[rev-vdW-DF2] gaseous GaC3H7S2, the monomer of Ga2(C2H4S2)2(Me)2 (C2H4S2 has SMILES [S-]CC[S-]), from the crystal with space group P-1, 1 formula unit per primitive cell (remark: a free molecule has an imaginary mode): permanent dipole moment = 0.12 D
[scalar-relativistic r2SCAN] isolated neutral Ca–Br atom pair, lowest electronic state found, positive when Br carries the partial positive charge: dipole at 0.25 Å internuclear separation = 0.83 D, dipole at 0.3 Å internuclear separation = 0.76 D, dipole at 0.35 Å internuclear separation = 0.38 D, dipole at 0.4 Å internuclear separation = 0.93 D, dipole at 0.45 Å internuclear separation = -1.36 D, dipole at 0.5 Å internuclear separation = -1.60 D